{"formula": "stenonite (Sr2Al(CO3)F5)", "xc": "DFT-HSE06", "high-frequency dielectric constant": 2.25, "optical index n": 1.50, "birefringence": 0.081, "sub-gap reflectivity R": 0.040, "high-frequency polarizability α∞ [Å³ per formula unit]": 10.8, "observed": "refractive index 1.527 (stenonite, monoclinic, at 589 nm, single value)"}
{"formula": "SrLaAl3O7", "sg": "Cmm2", "case": "conduction electrons", "xc": "HSE06 with spin–orbit coupling", "thermoelectric power (TEP) at room temperature with doping of 1e+18 per cubic centimetre [μV K⁻¹]": -387, "thermoelectric power (TEP) at room temperature with doping of 1e+19 per cubic centimetre [μV K⁻¹]": -198, "thermoelectric power (TEP) at room temperature with doping of 1e+20 per cubic centimetre [μV K⁻¹]": -72}
{"formula": "Ag6BiF12", "sg": "P-1", "xc": "DFT-r2SCAN", "vibrational Helmholtz energy A_vib at 50 K [meV atom⁻¹]": 32, "vibrational Helmholtz energy A_vib at 100 K [meV atom⁻¹]": 27, "vibrational Helmholtz energy A_vib at 200 K [meV atom⁻¹]": 5, "vibrational Helmholtz energy A_vib at 298 K [meV atom⁻¹]": -27, "vibrational Helmholtz energy A_vib at 600 K [meV atom⁻¹]": -167, "vibrational Helmholtz energy A_vib at 1000 K [meV atom⁻¹]": -413}
{"formula": "TeSe2", "sg": "C2", "xc": "HSE06 with spin–orbit coupling", "σ/τ (undoped, 600 K) [×10¹⁸ per Ω m s]": 0.00028, "σ/τ (undoped, 900 K) [×10¹⁸ per Ω m s]": 0.017}